Calculated properties

| formula | symmetry | system | theory | remark | result |
|---|---|---|---|---|---|
| K3SiTe3 | C2/m | holes | r2SCAN with spin–orbit coupling | - | S (900 K, doping 1e+18 cm⁻³) 674 μV K⁻¹; S (900 K, doping 1e+19 cm⁻³) 476 μV K⁻¹; S (900 K, doping 1e+20 cm⁻³) 282 μV K⁻¹; S (900 K, doping 1e+21 cm⁻³) 108 μV K⁻¹ |
| GaCa2SbO6 | P2_1/c, No. 14 | - | r2SCAN meta-GGA | - | √⟨u_a²⟩ of Sb at 298 K 0.052 Å; RMS atomic displacement (Sb, b axis, 298 K) 0.051 Å; 298 K rms displacement ⟨u_c²⟩^(1/2) of antimony atoms 0.051 Å; √⟨u_a²⟩ of O at 298 K 0.076 Å; RMS atomic displacement (O, b axis, 298 K) 0.078 Å; 298 K rms displacement ⟨u_c²⟩^(1/2) of oxygen atoms 0.077 Å |
| GaCa6N5 | P6_3/mcm, No. 193 | - | r2SCAN meta-GGA | - | vibrational contribution to the free energy at 50 K 53 meV per atom; vibrational contribution to the free energy at 100 K 52 meV per atom; vibrational contribution to the free energy at 200 K 41 meV per atom; vibrational contribution to the free energy at 298 K 22 meV per atom; vibrational contribution to the free energy at 600 K -77 meV per atom; vibrational contribution to the free energy at 1000 K -264 meV per atom |
| SnHgAg2Te2Se2 | C2, No. 5 | mobile holes (h⁺) | r2SCAN with spin–orbit coupling | The undoped crystal's own electrons and holes change the coefficient by 10 μV/K or more up to 10¹⁹ per cm³ at 300 K, up to 10¹⁹ at 600 K and up to 10²⁰ at 900 K, and the second set's often at heavier doping and lower temperature too. Those values, of which some even have their sign reversed, hang on the gap, and on giving electrons and holes the same relaxation time. r2SCAN usually makes a gap too narrow. HSE06 gives these bands a gap of 0.32 eV | (PF/τ)_max (300 K) 8.2 ×10¹⁰ W/(m K² s); (PF/τ)_max (600 K) 28 ×10¹⁰ W/(m K² s); (PF/τ)_max (900 K) 50 ×10¹⁰ W/(m K² s) |
| half-Heusler TbNiSb | F-43m | holes | r2SCAN with spin–orbit coupling | The undoped crystal's own electrons and holes change the coefficient by 10 μV/K or more up to 10¹⁹ per cm³ at 600 K and up to 10²⁰ at 900 K, and the second set's often at heavier doping and lower temperature too. Those values hang on the gap, and on giving electrons and holes the same relaxation time. In the DFT code and without spin-orbit coupling, HSE06 gives these bands a gap of 0.47 eV | (PF/τ)_max (300 K) 9.9 ×10¹⁰ W/(m K² s); (PF/τ)_max (600 K) 28 ×10¹⁰ W/(m K² s); (PF/τ)_max (900 K) 49 ×10¹⁰ W/(m K² s) |
| CaSiF6 (calcium silicofluoride) | Fm-3m, No. 225 | - | r2SCAN meta-GGA | has imaginary modes; without LO-TO splitting | top zone-centre optical mode 717 cm^-1 |
| Ru7Mo | P-6m2, No. 187 | - | r2SCAN meta-GGA | - | dω_max/dP 2.1 cm-1/GPa; mode Grüneisen parameter γ of the highest optical phonon 2.86; γ_min for phonon modes with ω ≥ 50 cm-1 1.89; K0 328 GPa |
| Sc2Ba3O5S | P4/mmm, No. 123 | CB electrons | HSE06 with spin–orbit coupling | - | maximum PF/τ at 300 K with a Seebeck coefficient of at least 100 μV/K in magnitude 3.6 ×10¹⁰ W/(m K² s) |